Computed values

PW91 run on rock-salt TiN in Fm-3m, S substituting for N, 1 in 16 (remark: doubtful: it includes the strain energy of another functional's geometry) finished: substitution energy = 2.82 eV
DFT (PBEsol) run on TiV3CoPd3Si4 in Pm finished: mean distance from Co to its 4 nearest neighbours = 2.301 Å, mean distance from Pd to its 4 nearest neighbours = 2.387 Å